{"formula": "Mo₃Si/Si(110) Schottky contact, with Zn segregated at the interface", "xc": "DFT-r2SCAN", "interfacial energy γ [J m-2]": 1.28}
{"formula": "Sc₃Si₅/GaP(110) Schottky contact", "xc": "DFT-r2SCAN", "interfacial energy γ [J m-2]": 0.23}
{"formula": "Sc/AlGaAs₂(001) Schottky contact", "xc": "DFT-r2SCAN", "interfacial energy γ [J m-2]": -2.66}
{"formula": "Be4B on Si(110)", "xc": "DFT-r2SCAN", "interfacial energy γ [J m-2]": 1.21}
{"formula": "Hf₂Si/Si(001) Schottky contact, with Ca segregated at the interface", "xc": "DFT-r2SCAN", "interfacial energy γ [J m-2]": 0.89}
{"formula": "MgY/4H-SiC(0001̄) Schottky contact", "xc": "DFT-r2SCAN", "interfacial energy γ [J m-2]": 0.84}
{"formula": "ScAu/AlN(0001) Schottky contact", "xc": "DFT-r2SCAN", "interfacial energy γ [J m-2]": 1.46}
{"formula": "PtGe₂/Si(110) Schottky contact", "xc": "DFT-r2SCAN", "interfacial energy γ [J m-2]": 0.23}
{"formula": "Ta₅Si₃/AlGaN₂(0001) Schottky contact", "xc": "DFT-r2SCAN", "interfacial energy γ [J m-2]": 2.23}
{"formula": "ErAs on GaP(110)", "xc": "DFT-r2SCAN", "interfacial energy γ [J m-2]": -0.26}
{"formula": "Cr/BeTe(110) Schottky contact", "xc": "DFT-r2SCAN", "interfacial energy γ [J m-2]": 1.89}
{"formula": "NbGa3 on 3C-SiC(001)", "xc": "DFT-r2SCAN", "interfacial energy γ [J m-2]": 2.16}
{"formula": "LaTe on Si(110)", "xc": "DFT-r2SCAN", "interfacial energy γ [J m-2]": 0.93}
{"formula": "Nb3Ge on diamond(111)", "xc": "DFT-r2SCAN", "interfacial energy γ [J m-2]": 3.27}
{"formula": "HfGe₂/α-Ga₂O₃(0001) Schottky contact", "xc": "DFT-r2SCAN", "interfacial energy γ [J m-2]": -3.24}
{"formula": "ScAg/InAs(110) Schottky contact", "xc": "DFT-r2SCAN", "interfacial energy γ [J m-2]": -0.95}
{"formula": "IrGe/GaN(0001̄) Schottky contact", "xc": "DFT-r2SCAN", "interfacial energy γ [J m-2]": 1.57}
{"formula": "Al/ZnSe(001) Schottky contact", "xc": "DFT-r2SCAN", "interfacial energy γ [J m-2]": 0.45}
{"formula": "YSb on InAs(001)", "xc": "DFT-r2SCAN", "interfacial energy γ [J m-2]": -0.04}
{"formula": "IrSi on InGaAs2(110)", "xc": "DFT-r2SCAN", "interfacial energy γ [J m-2]": 1.23}
{"formula": "YGe/ZnO(0001̄) Schottky contact", "xc": "DFT-r2SCAN", "interfacial energy γ [J m-2]": -5.37}
{"formula": "Ni₃B/Ge(110) Schottky contact", "xc": "DFT-r2SCAN", "interfacial energy γ [J m-2]": 0.72}
{"formula": "TiCu₂Al/Si(110) Schottky contact", "xc": "DFT-r2SCAN", "interfacial energy γ [J m-2]": 0.95}
{"formula": "NbPtSi on SiGe(001)", "xc": "DFT-r2SCAN", "interfacial energy γ [J m-2]": 0.76}
{"formula": "PdH/Ge(110) Schottky contact", "xc": "DFT-r2SCAN", "interfacial energy γ [J m-2]": -0.35}
{"formula": "Zr₃Cu₄Si₂/SiGe(110) Schottky contact", "xc": "DFT-r2SCAN", "interfacial energy γ [J m-2]": 0.71}
{"formula": "ZrN/BAs(110) Schottky contact", "xc": "DFT-r2SCAN", "interfacial energy γ [J m-2]": 1.59}
{"formula": "V₂AlC/CdSe(0001) Schottky contact", "xc": "DFT-r2SCAN", "interfacial energy γ [J m-2]": 0.09}
{"formula": "MgIn/ZnO(101̄0) Schottky contact", "xc": "DFT-r2SCAN", "interfacial energy γ [J m-2]": -4.72}
{"formula": "Er₅Si₃/Si(111) Schottky contact, with Ga segregated at the interface", "xc": "DFT-r2SCAN", "interfacial energy γ [J m-2]": 0.42}
{"formula": "HfSi/Si(001) Schottky contact, with C segregated at the interface", "xc": "DFT-r2SCAN", "interfacial energy γ [J m-2]": 1.72}
{"formula": "ScNi2Ga on Ga2AsSb(110)", "xc": "DFT-r2SCAN", "interfacial energy γ [J m-2]": 0.25}